Within optB88-vdW//rev-vdW-DF2, the reaction (CH3)2NNH2* → N(CH3)2* + NH2* on Rh(111) precovered with 1.9 (EtCp) per nm² (1.57 nm² cell) (remark: the same calculation in rev-vdW-DF2 missed its lab check on clean surfaces' barriers) is found to have an activation barrier from the adsorbed reactant of 0.26 eV. CHNH(ads) → CNH(ads) + H(ads) on RuAl(110) with mixed Al/Ru termination was studied in rev-vdW-DF2 (remark: this method missed its lab check), where its activation barrier from the adsorbed reactant equals 0.77 eV. Within RPBE//rev-vdW-DF2, N(CH3)3 transfer from adsorbed AlH2(N(CH3)3) to the Pt(111) surface (leaving adsorbed AlH2) (remark: a pose with a barely broken bond is lower; the path may rise further; only an estimate, as no saddle converged; further bonds break past the saddle) is found to have an activation barrier from the adsorbed reactant of 0.45 eV. the Mo(NH)I(ad) → Mo(HI)N(ad) step on the Mo/N termination of β-Mo2N(001) was studied in optB88-vdW//rev-vdW-DF2 (remark: the same calculation in rev-vdW-DF2 missed its lab check; the program warned about an electronic state; a lower path, on which other bonds change too, may exist), where its activation barrier from the adsorbed reactant equals 3.00 eV. Within rev-vdW-DF2, SiH3* → SiH2* + H* on Si-terminated HfSi(210) (b < c < a) (remark: this method missed its lab check) is found to have an activation barrier from the adsorbed reactant of 0.23 eV. Within r²SCAN+rVV10//rev-vdW-DF2, the dissociation of adsorbed Ni(CH2CHCH2)(CH2CHCH) into adsorbed Ni(CH2CHCH2) and CH2CHCH on the Al-terminated NiAl(100) surface (remark: the same calculation in rev-vdW-DF2 missed its lab check) is found to have an activation barrier from the adsorbed reactant of 0.86 eV. Within rev-vdW-DF2, the reaction Mo((CH3)3CN)2(N(CH3)2)2* → Mo(CH3C(CH2)(CH3)N)((CH3)3CN)(N(CH3)2)2* + H* on Mo(110) precovered with 2.3 (CH3)3CN per nm² (lateral cell area: 1.75 nm²) (remark: this method missed its lab check on clean surfaces' barriers) is found to have an activation barrier from the adsorbed reactant of 0.72 eV. the reaction Ni(acac)2* → Ni(CH3C(O)CHC(CH2)O)(acac)* + H* on Al-terminated Ni2Al3(10-11) (acac: acetylacetonate) was studied in rev-vdW-DF2 (remark: this method missed its lab check), where its activation barrier from the adsorbed reactant equals 0.86 eV and its energy of the transition state relative to the gas-phase reactant equals -4.64 eV. Within rev-vdW-DF2, Rh(CH2CHCH2)(CO)2(ad) → Rh(CH2CHCH)(CO)2(ad) + H(ad) on Al/Rh-terminated RhAl(110) precovered with 15.8 × 10¹⁴ Al atoms/cm² (lateral cell area: 1.01 nm²) (remark: this method missed its lab check on clean surfaces' barriers; the surface itself rearranges) is found to have an activation barrier from the adsorbed reactant of 1.83 eV and an energy of the transition state relative to the gas-phase reactant of -0.19 eV. Within r²SCAN+rVV10//rev-vdW-DF2, the reaction SiH3Cl* → SiH2Cl* + H* on Ni/Si-terminated NiSi(111) precovered with 6.9 Cl per nm² (1.16 nm² cell) (remark: the same calculation in rev-vdW-DF2 missed its lab check on clean surfaces' barriers) is found to have an activation barrier from the adsorbed reactant of 0.52 eV. Within rev-vdW-DF2, the reaction Cu(hfac)(cod)* → Cu(hfac)* + cod* on Al/Cu-terminated θ-CuAl2(101) (cod: 1,5-cyclooctadiene, hfac: hexafluoroacetylacetonate) (remark: this method missed its lab check; it probably has a faster way to split) is found to have an activation barrier from the adsorbed reactant of 0.45 eV and an energy of the transition state relative to the gas-phase reactant of -1.98 eV. Within r²SCAN+rVV10//rev-vdW-DF2, the reaction Co(EtCp)2* → Co(cyclo[C(CHCH3)CHCHCHCH])(EtCp)* + H* on Si-terminated CoSi2(111) precovered with 2.0 (EtCp) per nm² (1.49 nm² cell) (remark: the same calculation in rev-vdW-DF2 missed its lab check on clean surfaces' barriers; the layer rearranges into a higher form than its reference, and a lower one may exist; the search may have missed a lower arrangement of the layer) is found to have an activation barrier from the adsorbed reactant of 1.61 eV, an energy of the transition state relative to the gas-phase reactant of 0.60 eV and an energy of the transition state less that on the clean surface, both relative to the gas of 1.22 eV. the reaction SiH3CH3* → SiH2CH3* + H* on Co/Si-terminated CoSi(100) precovered with 8.5 Cl per nm² (1.17 nm² cell) was studied in optB88-vdW//rev-vdW-DF2 (remark: the same calculation in rev-vdW-DF2 missed its lab check on clean surfaces' barriers; the surface itself rearranges), where its activation barrier from the adsorbed reactant equals 1.20 eV and its energy of the transition state relative to the gas-phase reactant equals 0.83 eV. the reaction CHC(C)CH(O)CC* → CHC(C)CHO* + C2* on Ir(100) was studied in r²SCAN+rVV10//rev-vdW-DF2 (remark: the same calculation in rev-vdW-DF2 missed its lab check), where its activation barrier from the adsorbed reactant equals 0.42 eV. Within rev-vdW-DF2, the surface reaction RuO4_ads → RuO3_ads + O_ads on Ru(0001) with 5.9 × 10¹⁴ cm⁻² of preadsorbed CH3 (lateral cell area: 1.02 nm²) (remark: this method missed its lab check on clean surfaces' barriers; an adsorbed state may be short-lived; it may split as it lands) is found to have an activation barrier from the adsorbed reactant of 0.10 eV. Within RPBE//rev-vdW-DF2, dissociation of adsorbed cyclo[CH(SiI3)CHCHCHCH] into adsorbed cyclo[CH(SiI2)CHCHCHCH] and adsorbed I on the Si/Ti-terminated C54-TiSi2(131) slab (axis convention a < b < c) (remark: close to its periodic image, so may depend on the cell's size; it probably has a faster way to split) is found to have an activation barrier from the adsorbed reactant of 0.18 eV and an energy of the transition state relative to the gas-phase reactant of -0.31 eV. the reaction Mo(Cp)* → Mo* + (Cp)* on Mo/Si-terminated tetragonal MoSi2(110) was studied in r²SCAN+rVV10//rev-vdW-DF2 (remark: the same calculation in rev-vdW-DF2 missed its lab check; DFT didn't follow the whole path), where its activation barrier from the adsorbed reactant equals 2.34 eV. SiHI* → SiH* + I* on the Si-terminated Mo5Si3(110) surface was studied in rev-vdW-DF2 (remark: this method missed its lab check), where its activation barrier from the adsorbed reactant equals 0.26 eV. Within rev-vdW-DF2, the reaction AlH(Cp)* → AlH* + (Cp)* on Al-terminated D023-ZrAl3(110) (remark: this method missed its lab check) is found to have an activation barrier from the adsorbed reactant of 0.46 eV. the surface step Al(C2H5)3(ads) → Al(C2H5)2(ads) + C2H5(ads) on Al/Ir-terminated IrAl(110) with a preadsorbed F coverage of 9.8 nm⁻² (lateral cell area: 1.02 nm²) was studied in RPBE//rev-vdW-DF2 (remark: the surface itself rearranges; an adsorbed state may be short-lived; it may split as it lands; the layer has a lower arrangement that the search missed; the saddle has no imaginary mode on a rigid slab; the search may have missed a lower arrangement of the layer; may include a further rebuilding of the surface), where its activation barrier from the adsorbed reactant equals 0.02 eV. the reaction Ni(CH2CHCH2)2* → Ni(CH2CHCH2)(CH2CCH2)* + H* on Ni-terminated δ-Ni2Si(100) (axes b < a < c) precovered with 5.7 Cl per nm² (lateral cell area: 1.05 nm²) was studied in optB88-vdW//rev-vdW-DF2 (remark: the same calculation in rev-vdW-DF2 missed its lab check on clean surfaces' barriers; the layer rearranges into a higher form than its reference, and a lower one may exist; DFT didn't follow the whole path), where its activation barrier from the adsorbed reactant equals 1.14 eV and its energy of the transition state relative to the gas-phase reactant equals -0.56 eV. Within rev-vdW-DF2, the reaction HfCpCl3* → HfCl3* + (Cp)* on Hf/N-terminated HfN(100) (remark: this method missed its lab check; DFT didn't follow the whole path) is found to have an activation barrier from the adsorbed reactant of 0.81 eV and an energy of the transition state relative to the gas-phase reactant of -2.66 eV. the reaction Ta(CH3)* → Ta(CH2)* + H* on N-terminated ε-TaN(10-11) was studied in rev-vdW-DF2 (remark: this method missed its lab check), where its activation barrier from the adsorbed reactant equals 0.38 eV. the splitting of surface-bound AlH(CH3)2 into surface-bound Al(CH3)2 and H on the Al/Co-terminated (110) face of CoAl already carrying 6.6 adsorbed chlorine atoms per square nanometer (lateral cell area: 0.91 nm²) was studied in rev-vdW-DF2 (remark: this method missed its lab check on clean surfaces' barriers), where its activation barrier from the adsorbed reactant equals 0.19 eV, its reverse activation barrier from the separately adsorbed products equals 0.46 eV and its energy of the transition state relative to the gas-phase reactant equals -1.79 eV.